Rb2PtC2 [P-3m1] was studied in r²SCAN, where its energy of formation equals -0.16 eV/atom. Within r²SCAN, the (121) face of Sn4Cu4La3 [No. 71] is found to have a surface energy of 0.89 J/m2.